Computed values

## free-standing (-111) slab of monoclinic (P21/c) Hf0.5Zr0.5O2 with 6 cation layers, Hf and Zr in alternate planes, with 2 H2O taken up on each face, doped with 2 Gd for Hf and 1 O vacancy per 44 Å² cell, dopants in the outermost cation layer at the face with the higher vacuum level before doping
PBEsol on r2SCAN+rVV10 geometries results
remark: not checked against measurements
solution energy (taking up bixbyite Gd2O3 and giving off monoclinic HfO2): -0.199 eV per Gd